Calculated properties

We ran a mean-field microkinetic model on r2SCAN+rVV10//rev-vdW-DF2 (worse than guessing on published processes) on thermal ALD of Ru on Ru(10-15) using Ru(DMPD)2 and NH3 (doses: 10 Pa for 2 s then 100 Pa for 10 s, with 5 s purges, dmpd: 2,4-dimethylpentadienyl) (remark: this model missed its lab check; every site acts as a step edge in the model; the precursor already loosens a ligand as it lands; the model has no sink for the precursor's carbon, so any that stays limits growth; no growth of Ru, with solid C favoured; that may be false, as this functional puts deposition too far uphill) and found that its net growth per cycle (GPC) of Ru at 200 °C is 0.00 atoms/nm², its net growth per cycle (GPC) of Ru at 300 °C is 0.00 atoms/nm² and its net growth per cycle (GPC) of Ru at 400 °C is 0.00 atoms/nm².